DFT results

ScWN$_{3}$ (space group P2$_{1}$/m, no. 11), (001)-oriented surface, 15.0 Å film | MS2 (remark: doubtful: it includes the strain energy of another functional's geometry) | surface energy per unit area 1.1 J m-2